Computed values

According to SevenNet-l3i5 (machine-learned potential), ScMoB2 (Amm2) has a bulk modulus B of 159 GPa. At the DFT-PBEsol level, YCuOTe (P4/nmm) (under 5 GPa pressure) shows an average volume per atom of 17.0 Å^3/atom.